First-principles data

An Au-for-Ru substitution (Au_Ru) (next to 4 Co, 4 Nb and 4 Ru) in Co3Nb2Ru3 (P-4m2) (doped with 16.7% gold) was studied in GGA-PBE, where its N(E) within ~0.4 eV of EF equals 1.006 states/eV per atom.